First-principles data

Task: estimate the r2SCAN result for InCo5Y12 in Immm, orthorhombic.
Answer: per-atom electron population of the occupied Y(4d) states 2.1, barycentre of the filled part of the Y 4d band referenced to the Fermi energy -1.42 eV, per-atom electron population of the occupied Co(3d) states 7.9, barycentre of the filled part of the Co 3d band referenced to the Fermi energy -1.90 eV, per-atom electron population of the occupied In(5s) states 1.2 and barycentre of the filled part of the In 5s band referenced to the Fermi energy -5.55 eV

Q: What does r2SCAN give for SnIn3Au8 in Cm, monoclinic?
A: The per-atom electron population of the occupied Au(5d) states is 9.7, the barycentre of the filled part of the Au 5d band referenced to the Fermi energy is -4.62 eV, the per-atom electron population of the occupied In(5s) states is 1.4, the barycentre of the filled part of the In 5s band referenced to the Fermi energy is -5.52 eV, the per-atom electron population of the occupied In(5p) states is 2.1 and the barycentre of the filled part of the In 5p band referenced to the Fermi energy is -3.67 eV.

Q: What does r2SCAN give for spinel Cr2CdSe4 in Fd-3m, cubic?
A: The per-atom electron population of the occupied Cd(4d) states is 10, the occupied Cd 4d band center relative to the valence band maximum is -8.45 eV, the per-atom electron population of the occupied Cr(3d) states is 4.7, the occupied Cr 3d band center relative to the valence band maximum is -2.10 eV, the per-atom electron population of the occupied Se(4p) states is 4.8 and the occupied Se 4p band center relative to the valence band maximum is -2.71 eV.

Q: What does r²SCAN+rVV10 give for C8H7N9O8 in P-1, triclinic?
A: The per-atom electron population of the occupied C(2p) states is 2.6, the occupied C 2p band center relative to the valence band maximum is -4.93 eV, the per-atom electron population of the occupied H(1s) states is 0.7, the occupied H 1s band center relative to the valence band maximum is -5.23 eV, the per-atom electron population of the occupied O(2p) states is 4.4 and the occupied O 2p band center relative to the valence band maximum is -2.85 eV.

Q: What does r2SCAN give for BaPd2In2 in I4/mmm?
A: The per-atom electron population of the occupied Ba(5p) states is 6.0, the barycentre of the filled part of the Ba 5p band referenced to the Fermi energy is -13.81 eV, the per-atom electron population of the occupied Pd(4d) states is 9.4, the barycentre of the filled part of the Pd 4d band referenced to the Fermi energy is -2.84 eV, the per-atom electron population of the occupied In(5s) states is 1.3 and the barycentre of the filled part of the In 5s band referenced to the Fermi energy is -5.66 eV.

Q: What does r2SCAN give for CaCrTeO6 in P-31c?
A: The per-atom electron population of the occupied O(2p) states is 5.0 and the occupied O 2p band center relative to the valence band maximum is -3.08 eV.

Task: estimate the r²SCAN+rVV10 result for IrTe2Cl in R3m.
Answer: per-atom electron population of the occupied Cl(3p) states 5.4 and occupied Cl 3p band center relative to the valence band maximum -3.47 eV

Q: What does r2SCAN give for EuO2H2Cl in P21/m, monoclinic?
A: The per-atom electron population of the occupied Eu(5d) states is 1.1, the occupied Eu 5d band center relative to the valence band maximum is -2.74 eV, the per-atom electron population of the occupied Eu(4f) states is 6.2, the occupied Eu 4f band center relative to the valence band maximum is -1.03 eV, the per-atom electron population of the occupied O(2p) states is 4.9 and the occupied O 2p band center relative to the valence band maximum is -2.71 eV.

Q: What does r2SCAN give for Ga3ZnCu4Ca2 in P-4m2, tetragonal?
A: The per-atom electron population of the occupied Ga(4p) states is 3.0 and the barycentre of the filled part of the Ga 4p band referenced to the Fermi energy is -2.51 eV.

Task: estimate the r2SCAN result for Ca2As3 in P2/c, monoclinic.
Answer: per-atom electron population of the occupied As(4s) states 1.8, occupied As 4s band center relative to the valence band maximum -10.46 eV, per-atom electron population of the occupied As(4p) states 4.0 and occupied As 4p band center relative to the valence band maximum -2.53 eV

Task: estimate the r²SCAN+rVV10 result for Ag4Sb3Se8 in R-3m, rhombohedral.
Answer: per-atom electron population of the occupied Ag(4d) states 9.8, barycentre of the filled part of the Ag 4d band referenced to the Fermi energy -4.07 eV, per-atom electron population of the occupied Sb(5s) states 1.8, barycentre of the filled part of the Sb 5s band referenced to the Fermi energy -8.84 eV, per-atom electron population of the occupied Sb(5p) states 2.5 and per-atom electron population of the occupied Se(4p) states 4.6

Q: What does r²SCAN+rVV10 give for Np3Tl3NaS8 in R-3m, rhombohedral?
A: The per-atom electron population of the occupied S(3p) states is 4.5 and the occupied S 3p band center relative to the valence band maximum is -2.07 eV.